{"formula": "Pt₄Ti₃ZrSi₄", "sg": "Pm", "case": "neutral missing Pt atom (site 3 of 4), relative to the pure elements, supercell of 24 atoms", "xc": "rMS-RPBEl", "remark": "doubtful: it includes the strain energy of another functional's geometry", "defect formation energy [eV]": 3.22}
{"formula": "PdTi₈Si₂Sb₄", "sg": "C2", "case": "neutral Pd on the Sb site, relative to the pure elements, supercell of 30 atoms", "xc": "r2SCAN", "defect formation energy [eV]": 1.56}